Ta7Fe6 (R-3m), (10-11) surface, 4.2 Å film; DFT (PBEsol); WF 4.19 eV